Calculated properties

We ran r²SCAN on MnGe₂Te₂F₂ (space group P-4m2, No. 115) and found that its average volume per atom is 20.9 Å³ per atom.
When CaRhCu (space group Imma, No. 74) is calculated with r²SCAN, the abs. cross section per particle volume (small sphere in water, 400–700 nm) is 19 μm²/μm³ and the abs. cross section per particle volume (small sphere in water, 700–1350 nm) is 4.4 μm²/μm³.